Computed values

formula	space group	case	method	remark	result
tetragonal GeSi3	P-4m2	copper-on-silicon substitution, an ordered alloy, on the 2g site with 2 Si + 2 Ge neighbours at a mean 2.38 Å	DD-RSH-CAM	a further charge may be stable; this method missed its lab check	highest stable charge q 0.00 e
cristobalite-like germanium diselenide	I-42d	hydrogen-on-selenium substitution	HSE	this method missed its lab check	highest stable charge q 1 e; minimum stable charge q_min -1 e
α-tellurium dioxide	P41212	arsenic-on-tellurium substitution	DD-RSH-CAM	this method missed its lab check	highest stable charge q 1 e; minimum stable charge q_min -1 e
wurtzite beryllium oxide	P63mc	germanium-on-beryllium substitution	r2SCAN with HSE06 band edges	a further charge may be stable	highest stable charge q 2 e; minimum stable charge q_min -4 e
Si2CN4	Aea2	interstitial As	HSE	a lower state may be missing; a further charge may be stable; this method missed its lab check	highest stable charge q 3 e
sinoite (disilicon dinitride oxide)	-	fluorine-on-nitrogen substitution	r2SCAN with HSE06 band edges	-	highest stable charge q 2 e; minimum stable charge q_min -2 e
hexagonal boron nitride	-	tungsten-on-boron substitution	DD-RSH-CAM	a charge may not be stable	highest stable charge q 3 e
aluminum nitride	-	sulfur-on-nitrogen substitution	HSE	this method missed its lab check	highest stable charge q 1 e; minimum stable charge q_min 0.00 e
monoclinic arsenic triselenide	C2/m	hydrogen-on-selenium substitution, on the 4i site with 3 As neighbours at a mean 2.64 Å	DD-RSH-CAM	this method missed its lab check	highest stable charge q 1 e; minimum stable charge q_min -1 e
ferroelectric LiNbO3	R3c	interstitial H	r2SCAN with HSE06 band edges	a lower state may be missing; not checked against measurements	highest stable charge q 1 e; minimum stable charge q_min -1 e
monoclinic InAl7N8	Cm	cobalt at an interstitial site, an ordered alloy	HSE	a lower state may be missing; this method missed its lab check	highest stable charge q 3 e
fluorite calcium fluoride	-	sodium at an interstitial site	DD-RSH-CAM	a lower state may be missing; the carriers may be the host's own; a further charge may be stable; this method missed its lab check	highest stable charge q 1 e; minimum stable charge q_min 0.00 e